Computed values

Task: estimate the HSE06 result for Sn2BrF3 (Cmcm, #63).
Answer: computed E_g 3.32 eV

Task: estimate the r2SCAN+rVV10 result for Tl3Bi2Se5 (C2/m, #12).
Answer: computed E_g 0.00 eV

Task: estimate the r2SCANh result for NaLa3ZnO6 (R-3c, #167).
Answer: computed E_g 4.89 eV

Task: estimate the GW (G₀W₀@r2SCAN) result for Pb2MgTeO6 (R3, #146) (start: r²SCAN).
Answer: computed E_g 4.62 eV